Computed values

Task: estimate the DFT (r2SCAN) result for Ag$_2$SrSi$_2$ (I4/mmm, No. 139) (r2SCAN lattice parameters and atomic positions).
Answer: ballistic conductance per area (across the (001) plane) 0.540 ×10¹⁵ S/m², ballistic conductance per area (across the (100) plane) 0.453 ×10¹⁵ S/m², ballistic conductance per area (across the (110) plane) 0.451 ×10¹⁵ S/m², ballistic conductance per area (across the (101) plane) 0.468 ×10¹⁵ S/m² and ballistic conductance per area (across the (111) plane) 0.456 ×10¹⁵ S/m²

Q: What does rev-vdW-DF2 give for the dissociation step *Ru(CH$_2$CHCHCH)(CO)$_3$ → *Ru(CO)$_3$ + *CH$_2$CHCHCH on the (0001) facet of Ru (remark: this method puts whole depositions too far uphill)?
A: The reaction energy (each species adsorbed separately) is -0.12 eV.

Task: estimate the DFT (r2SCAN) result for an In atom (bonded to 6 O; 3.02 Å from the defect) at interstitial H (charge -1; as H on metal; nearest metals Ga at 1.6 Å, Zn at 1.7 Å, Ga at 2.5 Å, Ga at 3.0 Å and In at 3.0 Å) in a-In–Ga–Zn–O with cation ratio In:Ga:Zn = 2:3:1 (remark: not checked against measurements; a learned potential made the glass; usually not the lowest form at this charge; includes a lasting rearrangement of the glass; without the cell's charged background, about 0.2 eV higher per unit of positive charge; with the core hole its sign may differ).
Answer: initial-state In 1s binding-energy shift (relative to its element's mean in the defect-free film) -0.10 eV and initial-state In 1s binding-energy shift (relative to the same atom without the defect) -0.06 eV

Q: What does RPBE + transition-state theory with r2SCAN vibrations give for the Zr vacancy on Si-terminated C49 ZrSi2(021) (ideal bulk termination) (remark: the same calculation in r2SCAN missed its lab check on pure metals' adatoms; its lowest form is Si vacancy plus Si on Zr's site; a lower path may exist; a lower form of the defect may exist; may not be converged with the cell's size; another, rearranged cut of this plane is lower; this ideal face wouldn't be stable in equilibrium; an unusually large prefactor, for which the harmonic approximation is untested)?
A: The log10 of the defect's own diffusion coefficient in cm²/s at 300 °C (along [100]) is -23.2, the log10 of the surface mass-transport diffusivity δD in cm³/s at 100 °C (along [100], stoichiometric crystal) is -55.4, the log10 of the surface mass-transport diffusivity δD in cm³/s at 300 °C (along [100], stoichiometric crystal) is -38.8 and the log10 of the surface mass-transport diffusivity δD in cm³/s at 400 °C (along [100], stoichiometric crystal) is -34.2.

Task: estimate the ωB97M-V//r2SCAN+rVV10 result for the reaction benzotriazole → C6H4N3* + H* (by N-H scission, opening one of the surface's Si-N bonds) on amorphous Si$_3$N$_4$ film surface with NH$_2$ and NH site densities of 4.3 and 4.3 nm⁻², respectively (1.16 nm² supercell) (remark: not checked against measurements; its edge-sharing tetrahedra may be unusually reactive; one patch of a glass that a learned potential made; the slab has a lower form).
Answer: reaction energy (from the separated reactants to the adsorbed products) -0.77 eV

Task: estimate the r2SCAN+rVV10 result for the 8-cation-layer α-Al$_2$O$_3$(0001) slab (corundum, R$\bar{3}$c) in vacuum (top and bottom surfaces each with 1 HCl added per 20 Å², Miller indices of the 4.8 × 4.8 × 13.0 Å cell) (remark: the same calculation in HSE06 missed its lab check; sensitive to the arrangement of H; the k-mesh can miss a band edge).
Answer: ionisation energy (from the bulk band edge, mean of both faces) 9.33 eV

Task: estimate the DFT (r2SCAN) result for Y-doped wurtzite Al$_{0.67}$Sc$_{0.33}$N with Y on 16.7% of cation sites ((0001) growth plane, +2% biaxial strain, disorder represented by a single quasi-random Al$_{24}$Sc$_{16}$Y$_8$N$_{48}$ supercell) (remark: the same calculation in r2SCAN+rVV10 missed its lab check).
Answer: optical permittivity perpendicular to c 5.42 and optical permittivity along c 5.68

Task: estimate the PBEsol (partly with r2SCAN force constants) + T-matrix and Boltzmann transport result for $\mathrm{Sb_{B}}$ in zincblende boron phosphide (F$\bar{4}$3m, No. 216) (defect charge +1, spin moment 1 μ$_B$, 1×10²⁰ defects per cm³, 300 K, BTE-RTA, phonon-electron scattering not included) (remark: the same calculation in r2SCAN missed its lab check on dopants that give free carriers; leaves out scattering by the defect's spin or reorientation; from a small supercell, whose images affect the defect strongly).
Answer: phonon frequency (below which 50% of the heat is carried) 5.7 THz and phonon mean free path (below which 50% of the heat is carried) 110 nm

Q: What does HSE06 ΔSCF on r2SCAN geometries give for an O atom (neighbours Ga at 1.84 Å (which has 4 O), In at 2.07 Å (5 O), In at 2.17 Å (5 O)) in a-InGaZnO$_4$ obtained at a quenching rate of 270 K ps⁻¹ (pristine, quenched model 1) (remark: not checked against measurements; a learned potential made the glass)?
A: The core-level O 1s binding-energy shift (relative to its element's mean in the defect-free film) is -0.08 eV.

Q: What does B2GP-PLYP-D3(BJ)//ωB97X-D3(BJ) give for gaseous V(SiH3)Cl3 (name: trichloro(silyl)vanadium) (remark: not checked against measurements; spin-contaminated)?
A: The vertical ionization energy is 8.31 eV, the adiabatic ionization energy (the cation is rearranged) is 7.41 eV, the vertical electron affinity is 3.01 eV, the adiabatic electron affinity is 3.63 eV and the anion vertical detachment energy is 4.20 eV.

Task: estimate the transition-state theory on HSE06-D3(BJ)//r2SCAN+rVV10 result for the reaction O-H* + Hf(OtBu)4 → O-Hf(OtBu)3* + tBuOH (Hf(OtBu)4 = tetrakis(tert-butoxo)hafnium) at a full inhibitor layer of butanethiol (bound by BuSH + OH* → C4H9S* + H2O; 3.3 per nm²) on amorphous HfO$_2$ with 6.7 OH per 100 Å² of surface (cell footprint 1.19 nm², gas pressure set to 10 Pa) (remark: not checked against measurements; a surface atom is drawn up, over an unknown barrier; an unconfirmed saddle; one patch of a glass that a learned potential made; with estimated vibrations).
Answer: log10 of the reverse rate constant in s⁻¹ (250 °C) 10.0 and log10 of the reaction probability per collision (250 °C) -16.6

Task: estimate the r2SCAN-D4//ωB97X-D3(BJ) result for the gas-phase dissociative ionization e⁻ + Ir(allyl)(CO)2 → Ir(allyl)(CO) + CO⁺ + 2 e⁻ (remark: not checked against measurements).
Answer: thermochemical threshold energy at 0 K 16.63 eV

Q: What does RPBE on r2SCAN+rVV10 geometries give for a wurtzite Al$_{0.67}$Sc$_{0.33}$N(0001) film sandwiched between two Al(111) electrodes under short-circuit boundary conditions (8 cation planes thick, ordered alloy with zigzag chains of the rarer cation, fcc Al strained to fit the film, abrupt single-domain model, with 1/3 H added for each outermost cation at its top interface, at the bottom electrode) (remark: the same calculation in r2SCAN+rVV10 missed its lab check; an electrode reconstructed; includes any change in the interface's bonding)?
A: The change in the electron barrier on polarization switching (pointing away from the electrode minus toward it) is -0.31 eV.

Q: What does scalar-relativistic r2SCAN give for an isolated neutral Cd–Sb atom pair (lowest state found, referenced to the free atoms) (remark: not checked against measurements)?
A: The interaction energy (2.4 Å apart) is 0.425 eV, the interaction energy (2.6 Å apart) is -0.129 eV and the interaction energy (2.8 Å apart) is -0.323 eV.

Task: estimate the rev-vdW-DF2 result for the reaction SiH3SiH2* → SiH3* + SiH2* on Si/Ti-terminated C54-TiSi2(131) (axes a < b < c) (remark: not checked against measurements; an adsorbate has partly split).
Answer: reaction energy (each species adsorbed separately) -0.71 eV

Q: What does hybrid DFT (HSE06) give for HfRh3B (Pm-3m) (r2SCAN structure) (remark: its Fermi surface is small, so slight doping could change this greatly; it has a gap, or nearly one, in some functional, so may be no metal)?
A: The product ρλ of resistivity and mean free path (constant mean free path) is 753 ×10⁻¹⁶ Ω m².

Q: What does ωB97M-V//ωB97X-D3(BJ) give for the dissociative attachment process e + TiF$_2$Cl$_2$ → F⁻ + TiFCl$_2$ in the gas phase (remark: not checked against measurements)?
A: The thermochemical threshold energy at 0 K is 1.99 eV.

Q: What does ωB97M-V//ωB97X-D3(BJ) give for the gas-phase dissociation Si(O)HMe⁻ → SiHMe + O⁻ (remark: not checked against measurements)?
A: The dissociation energy at 0 K is 5.37 eV.

Q: What does ωB97M-V//ωB97X-D3(BJ) give for the gas-phase dissociative electron attachment e⁻ + InMe(NHMe) → InMe + NHMe⁻ (remark: not checked against measurements)?
A: The thermochemical threshold energy at 0 K is 0.91 eV.

Q: What does HSE06 ΔSCF on r2SCAN+rVV10 geometries give for a surface Si atom (bonded to 3 Si, and to O of the adsorbate; 0.5 Å below the adsorbate-free surface's top heavy atom) beside intact adsorbed H2O on bare Si(100), with buckled dimers (p(2×2)) (coverage 0.85 per nm²)?
A: The core-level Si 2p3/2 binding energy (from the vacuum level of the adsorbate-free surface, calibrated to one measured line) is 105.32 eV and the core-level Si 2p3/2 binding-energy shift (relative to the substrate's own line) is 1.02 eV.

Q: What does RPBE give for SiH$_3$ adsorbed at the bare (110) facet of RuAl (coverage 1.00 per nm², reacted: split into SiH (on Ru) and 2 × H (on Ru), 2 Si-H bonds opened) (remark: the same calculation in r2SCAN+rVV10 missed its lab check; other products may be lower)?
A: The reactive adsorption energy from the gas (negative if exothermic) is -3.98 eV.

Q: What does B3LYP-D4/C-PCM with 12 explicit outer waters give for the [Au(C$_2$H$_3$O$_2$)(H$_2$O)$_3$]²⁺ complex in water (square planar, singlet, ligand bound by 1 carboxyl O; ligand, in any protonation state: acetate)?
A: The mean bond length from Au to the ligand's carboxyl O is 1.997 Å, the mean bond length from Au to water is 2.005 Å, the number of hydrogen bonds donated to the outer waters is 5 and the number of hydrogen bonds accepted from the outer waters is 1.

Task: estimate the LAK + Boltzmann transport with a constant mean free path result for Sn$_2$GaNb$_5$ (I4/mcm, No. 140) (r2SCAN lattice parameters and atomic positions) (remark: the same calculation in r2SCAN missed its lab check).
Answer: ordinary weak-field Hall coefficient at 295 K (negative if electron-like) (field along a) 1.68 ×10⁻¹⁰ m³/C, ordinary weak-field Hall coefficient at 295 K (negative if electron-like) (field along c) -6.54 ×10⁻¹⁰ m³/C and ordinary weak-field Hall coefficient at 295 K (negative if electron-like) (averaged over directions) -1.06 ×10⁻¹⁰ m³/C

Task: estimate the optB88-vdW//rev-vdW-DF2 result for the SiF* + H* → HF* + Si* step on the Si-terminated (10$\bar{1}$2) facet of TaSi$_2$ (remark: the same calculation in rev-vdW-DF2 missed its lab check).
Answer: activation barrier from the separately adsorbed reactants 2.18 eV